[OsO₄]⁰(aq), tetrahedral, singlet
functional: B3LYP-D4/C-PCM with no outer waters
bond length from Os to oxo: 1.704 Å

shorted parallel-plate capacitor made of (0001)-oriented WZ Al₀.₆₇Sc₀.₃₃N and (111)-oriented, nitrogen-terminated HfN electrodes, 8 cation planes thick, ordered alloy with zigzag chains of the rarer cation, rock-salt HfN strained to fit the film, abrupt single-domain model
functional: r2SCAN+rVV10
remark: not checked against measurements
mean out-of-plane polar cation-anion offset in the bulk: 0.50 Å